| crystal | case | functional | remark | initial-state O 1s binding-energy shift (relative to its element's mean in the defect-free film) [eV] | initial-state O 1s binding-energy shift (relative to the same atom without the defect) [eV] |
|---|---|---|---|---|---|
| InGaZnO₄ quenched into the amorphous state at 3 K ps⁻¹ | O atom (bonded to 2 Ga and 2 Zn; 2.98 Å from the defect) at interstitial H (charge -1; as H on metal; nearest metals Zn at 1.6 Å, Zn at 1.8 Å, Ga at 3.0 Å, Zn at 3.4 Å and Zn at 3.4 Å) | r2SCAN meta-GGA | not checked against measurements; a learned potential made the glass; usually not the lowest form at this charge; includes a lasting rearrangement of the glass; without the cell's charged background, about 0.2 eV higher per unit of positive charge; with the core hole its sign may differ | 0.03 | -0.01 |